Computed values

| Compound | Symmetry | Case | Method | Remark | Surface energy σ [J m-2] |
|---|---|---|---|---|---|
| BaNiF6 (barium hexafluoronickelate(IV)) | R-3m | (11-20) face, 3.7 Å film | HSE06 | - | 0.25 |
| Au5Cu | P-62m | (10-10) surface, 8.5 Å film | r2SCAN | - | 1.09 |
| Cs2PoAt6 | Fm-3m | (111) face, 20.7 Å film | PET-MAD-S 1.6 (machine-learned potential) | - | 0.08 |
| Zr2Si (dizirconium silicide) | P-62m | (10-10) face, 12.7 Å film | r2SCAN | - | 2.04 |
| CsO3Br | R3m | (11-20) face, 9.7 Å film | MACE-MPA-0 (machine-learned potential) | - | 0.17 |
| Mg8Ga intermetallic | I4/mmm | (001) face, 4.4 Å film | r2SCAN | - | 0.78 |
| BaAg2SiS2Te2 | C2 | (100) face, 17.8 Å film | r2SCAN+SOC | doubtful: it includes the strain energy of another functional's geometry | 0.22 |
| Hf3Zn2 intermetallic | P4/mmm | (101) face, 9.5 Å film | WC | doubtful: it includes the strain energy of another functional's geometry | 2.30 |
| barium gold germanide (BaAu3Ge) | I4mm | (100) face, 4.7 Å film | PET-OMAD-S (machine-learned potential) | - | 0.65 |
| beta2-Na2ThF6 | - | (10-10) face, 20.7 Å film | r2SCAN | - | 0.32 |
| In2Al2AsSb3 | P1 | (010) face, 8.8 Å film | r2SCAN | - | 0.51 |
| HfCrRuAl intermetallic | F-43m | (110) face, 6.6 Å film | PBEsol | - | 2.45 |
| MnRu5Al4 intermetallic | P4/mmm | (110) face, 6.3 Å film | PET-OMat-S (machine-learned potential) | - | 2.19 |
| lanthanum iron aluminum silicide (La3FeAl3Si2) | P-62m | (10-10) face, 6.1 Å film | r2SCAN | - | 1.00 |
| Fe4CoPt3 intermetallic | I4/mmm | (100) face, 3.8 Å film | HISS | doubtful: it includes the strain energy of another functional's geometry | 1.68 |
| BaAuSn3 intermetallic | I4mm | (100) face, 10.0 Å film | LDA | doubtful: it includes the strain energy of another functional's geometry | 0.69 |